interstitial H in amorphous In-Ga-Zn-O with an In:Ga:Zn atomic ratio of 2:2:1, charge -1, H coordinated by Ga at 1.82 Å and In at 1.86 Å, nearest-neighbour O of H at 2.20 Å by DFT (r2SCAN) (remark: a learned potential made the glass; this method's wavenumbers just missed their lab check) → highest harmonic vibrational frequency of H 1440 cm⁻¹, Bader charge of H -0.43 e
one H atom captured by and sitting in an O vacancy of amorphous InGaZnO4, Zn–H–Zn bridge in charge state -1, bonds of 1.66 and 1.75 Å, min. H···O separation 2.69 Å by DFT (r2SCAN) (remark: a learned potential made the glass; this method's wavenumbers just missed their lab check) → highest harmonic vibrational frequency of H 1469 cm⁻¹, Bader charge of H -0.45 e
V_O+H complex in a-InZnO with In:Zn = 1:3, Zn–H–Zn bridge in charge state -1, bonds of 1.62 and 1.75 Å, min. H···O separation 2.51 Å by DFT (r2SCAN) (remark: a learned potential made the glass; this method's wavenumbers just missed their lab check) → highest harmonic vibrational frequency of H 1624 cm⁻¹, Bader charge of H -0.45 e
interstitial H in amorphous In-Ga-Zn-O with an In:Ga:Zn atomic ratio of 1:1:4, charge -1, H coordinated by Zn at 1.67 Å and In at 1.96 Å, nearest-neighbour O of H at 2.64 Å by DFT (r2SCAN) (remark: a learned potential made the glass; this method's wavenumbers just missed their lab check) → highest harmonic vibrational frequency of H 1530 cm⁻¹, Bader charge of H -0.44 e
hydrogen interstitial defect in a-In-Zn-O, In/Zn = 1/2, charge -1, H coordinated by Zn at 1.55 Å and In at 2.20 Å, nearest-neighbour O of H at 2.35 Å by DFT (r2SCAN) (remark: a learned potential made the glass; this method's wavenumbers just missed their lab check) → highest harmonic vibrational frequency of H 1906 cm⁻¹, Bader charge of H -0.43 e
an O vacancy holding one H in amorphous In-Ga-Zn oxide (In:Ga:Zn = 1:3:6), charge -1, with H bonded to In at 1.78 Å, and 2.46 Å from the nearest O by DFT (r2SCAN) (remark: a learned potential made the glass; this method's wavenumbers just missed their lab check) → highest harmonic vibrational frequency of H 1554 cm⁻¹, Bader charge of H -0.42 e
interstitial H in amorphous In-Ga-Zn-O with an In:Ga:Zn atomic ratio of 1:4:1, charge -1, H coordinated by Ga at 1.63 Å and Zn at 1.80 Å, nearest-neighbour O of H at 2.34 Å by DFT (r2SCAN) (remark: a learned potential made the glass; this method's wavenumbers just missed their lab check) → highest harmonic vibrational frequency of H 1719 cm⁻¹, Bader charge of H -0.45 e
V_O+H complex in a-GaZnO with Ga:Zn = 1:1, charge -1, H coordinated by Ga at 1.63 Å and Zn at 1.88 Å, nearest-neighbour O of H at 2.82 Å by DFT (r2SCAN) (remark: a learned potential made the glass; this method's wavenumbers just missed their lab check) → highest harmonic vibrational frequency of H 1605 cm⁻¹, Bader charge of H -0.45 e
V_O+H complex in a-InGaO with In:Ga = 3:1, charge +1, H coordinated by Ga at 1.63 Å and In at 2.03 Å, nearest-neighbour O of H at 2.67 Å by DFT (r2SCAN) (remark: a learned potential made the glass; this method's wavenumbers just missed their lab check) → highest harmonic vibrational frequency of H 1624 cm⁻¹, Bader charge of H -0.46 e
V_O+H complex in a-InGaO with In:Ga = 1:5, Ga–H–Ga bridge in charge state -1, bonds of 1.62 and 1.80 Å, min. H···O separation 2.56 Å by DFT (r2SCAN) (remark: a learned potential made the glass; this method's wavenumbers just missed their lab check) → highest harmonic vibrational frequency of H 1792 cm⁻¹, Bader charge of H -0.45 e
one H substituting for O in amorphous In-Ga-Zn oxide (In:Ga:Zn = 2:3:1), charge +1, H coordinated by Ga at 1.60 Å and In at 1.92 Å, nearest-neighbour O of H at 2.43 Å by DFT (r2SCAN) (remark: a learned potential made the glass; this method's wavenumbers just missed their lab check) → highest harmonic vibrational frequency of H 1957 cm⁻¹, Bader charge of H -0.47 e
interstitial H in amorphous In-Ga-Zn oxide (In:Ga:Zn = 5:1:3), charge -1, with H bonded to In at 1.88 Å, In at 2.06 Å, and 2.44 Å from the nearest O by DFT (r2SCAN) (remark: a learned potential made the glass; this method's wavenumbers just missed their lab check) → highest harmonic vibrational frequency of H 1363 cm⁻¹, Bader charge of H -0.46 e
V_O+H complex in a-GaZnO with Ga:Zn = 5:1, q = +1, d(H–Ga) = 1.56 Å, d_min(H···O) = 2.36 Å by DFT (r2SCAN) (remark: a learned potential made the glass; this method's wavenumbers just missed their lab check) → highest harmonic vibrational frequency of H 1879 cm⁻¹, Bader charge of H -0.41 e
interstitial H in amorphous In-Ga-Zn-O with an In:Ga:Zn atomic ratio of 2:1:2, In–H–In bridge in charge state -1, bonds of 1.86 and 1.96 Å, min. H···O separation 2.63 Å by DFT (r2SCAN) (remark: a learned potential made the glass; this method's wavenumbers just missed their lab check) → highest harmonic vibrational frequency of H 1528 cm⁻¹, Bader charge of H -0.45 e
an O vacancy holding one H in amorphous In-Zn oxide (In:Zn = 5:1), charge -1, with H bonded to In at 1.87 Å, In at 1.99 Å, and 2.43 Å from the nearest O by DFT (r2SCAN) (remark: a learned potential made the glass; this method's wavenumbers just missed their lab check) → highest harmonic vibrational frequency of H 1455 cm⁻¹, Bader charge of H -0.48 e
hydrogen interstitial defect in a-Ga-Zn-O, Ga/Zn = 1/2, charge -1, H coordinated by Ga at 1.59 Å and Zn at 1.74 Å, nearest-neighbour O of H at 2.35 Å by DFT (r2SCAN) (remark: a learned potential made the glass; this method's wavenumbers just missed their lab check) → highest harmonic vibrational frequency of H 1804 cm⁻¹, Bader charge of H -0.41 e
V_O+H complex in a-GaZnO with Ga:Zn = 2:1, charge +1, H coordinated by Zn at 1.64 Å and Ga at 1.69 Å, nearest-neighbour O of H at 2.31 Å by DFT (r2SCAN) (remark: a learned potential made the glass; this method's wavenumbers just missed their lab check) → highest harmonic vibrational frequency of H 1680 cm⁻¹, Bader charge of H -0.45 e
an O vacancy holding one H in amorphous In-Zn oxide (In:Zn = 1:1), charge +1, with H bonded to Zn at 1.88 Å, In at 1.90 Å, Zn at 1.93 Å, and 2.83 Å from the nearest O by DFT (r2SCAN) (remark: a learned potential made the glass; this method's wavenumbers just missed their lab check) → highest harmonic vibrational frequency of H 1226 cm⁻¹, Bader charge of H -0.46 e
one H substituting for O in amorphous In-Ga-Zn oxide (In:Ga:Zn = 3:1:2), charge +1, H coordinated by Zn at 1.66 Å and In at 2.02 Å, nearest-neighbour O of H at 2.58 Å by DFT (r2SCAN) (remark: a learned potential made the glass; this method's wavenumbers just missed their lab check) → highest harmonic vibrational frequency of H 1526 cm⁻¹, Bader charge of H -0.48 e
hydrogen interstitial defect in a-In-W-O, In/W = 5/1, charge -1, H coordinated by W at 1.69 Å and In at 2.28 Å, nearest-neighbour O of H at 2.06 Å by DFT (r2SCAN) (remark: a learned potential made the glass; this method's wavenumbers just missed their lab check) → highest harmonic vibrational frequency of H 2005 cm⁻¹, Bader charge of H -0.30 e
interstitial H in amorphous In-Ga oxide (In:Ga = 2:1), charge -1, with H bonded to In at 1.70 Å, and 2.20 Å from the nearest O by DFT (r2SCAN) (remark: a learned potential made the glass; this method's wavenumbers just missed their lab check) → highest harmonic vibrational frequency of H 1862 cm⁻¹, Bader charge of H -0.28 e
interstitial H in amorphous In-Ga-Zn-O with an In:Ga:Zn atomic ratio of 2:1:3, q = -1, d(H–In) = 1.76 Å, d_min(H···O) = 2.54 Å by DFT (r2SCAN) (remark: a learned potential made the glass; this method's wavenumbers just missed their lab check) → highest harmonic vibrational frequency of H 1648 cm⁻¹, Bader charge of H -0.40 e
interstitial H in amorphous In-Ga-Zn-O with an In:Ga:Zn atomic ratio of 1:3:2, q = -1, d(H–In) = 1.82 Å, d_min(H···O) = 2.70 Å by DFT (r2SCAN) (remark: a learned potential made the glass; this method's wavenumbers just missed their lab check) → highest harmonic vibrational frequency of H 1480 cm⁻¹, Bader charge of H -0.44 e
an O vacancy holding one H in amorphous In-Ga-Zn oxide (In:Ga:Zn = 4:1:1), charge -1, with H bonded to Ga at 1.57 Å, In at 1.99 Å, and 2.24 Å from the nearest O by DFT (r2SCAN) (remark: a learned potential made the glass; this method's wavenumbers just missed their lab check) → highest harmonic vibrational frequency of H 2000 cm⁻¹, Bader charge of H -0.45 e
interstitial H in amorphous In-Ga-Zn-O with an In:Ga:Zn atomic ratio of 3:1:1, In–H–In bridge in charge state -1, bonds of 1.80 and 2.18 Å, min. H···O separation 2.56 Å by DFT (r2SCAN) (remark: a learned potential made the glass; this method's wavenumbers just missed their lab check) → highest harmonic vibrational frequency of H 1480 cm⁻¹, Bader charge of H -0.40 e
hydrogen interstitial defect in a-In-Ga-O, In/Ga = 1/2, charge -1, H coordinated by Ga at 1.71 Å and In at 1.88 Å, nearest-neighbour O of H at 2.49 Å by DFT (r2SCAN) (remark: a learned potential made the glass; this method's wavenumbers just missed their lab check) → highest harmonic vibrational frequency of H 1606 cm⁻¹, Bader charge of H -0.44 e
one H atom captured by and sitting in an O vacancy of amorphous Ga2O3, q = -1, d(H–Ga) = 1.52 Å, d_min(H···O) = 2.40 Å by DFT (r2SCAN) (remark: a learned potential made the glass; this method's wavenumbers just missed their lab check) → highest harmonic vibrational frequency of H 2093 cm⁻¹, Bader charge of H -0.38 e
an O vacancy holding one H in amorphous In-Zn oxide (In:Zn = 1:5), charge +1, with H bonded to Zn at 1.71 Å, Zn at 1.84 Å, In at 2.15 Å, and 2.75 Å from the nearest O by DFT (r2SCAN) (remark: a learned potential made the glass; this method's wavenumbers just missed their lab check) → highest harmonic vibrational frequency of H 1368 cm⁻¹, Bader charge of H -0.48 e
an O vacancy holding one H in amorphous In-Ga-Zn oxide (In:Ga:Zn = 1:1:2), charge -1, with H bonded to Ga at 1.62 Å, Ga at 1.78 Å, and 2.48 Å from the nearest O by DFT (r2SCAN) (remark: a learned potential made the glass; this method's wavenumbers just missed their lab check) → highest harmonic vibrational frequency of H 1814 cm⁻¹, Bader charge of H -0.46 e
H interstitial in amorphous In2O3, In–H–In bridge in charge state -1, bonds of 1.90 and 2.02 Å, min. H···O separation 2.52 Å by DFT (r2SCAN) (remark: a learned potential made the glass; this method's wavenumbers just missed their lab check) → highest harmonic vibrational frequency of H 1278 cm⁻¹, Bader charge of H -0.47 e
an O vacancy holding one H in amorphous In-Ga-Zn oxide (In:Ga:Zn = 3:2:1), charge +1, with H bonded to Ga at 1.66 Å, Zn at 1.96 Å, In at 2.43 Å, and 2.54 Å from the nearest O by DFT (r2SCAN) (remark: a learned potential made the glass; this method's wavenumbers just missed their lab check) → highest harmonic vibrational frequency of H 1511 cm⁻¹, Bader charge of H -0.49 e
one H substituting for O in amorphous In-Ga-Zn oxide (In:Ga:Zn = 4:2:3), charge -1, H coordinated by Ga at 1.57 Å and Zn at 2.13 Å, nearest-neighbour O of H at 2.52 Å by DFT (r2SCAN) (remark: a learned potential made the glass; this method's wavenumbers just missed their lab check) → highest harmonic vibrational frequency of H 1850 cm⁻¹, Bader charge of H -0.45 e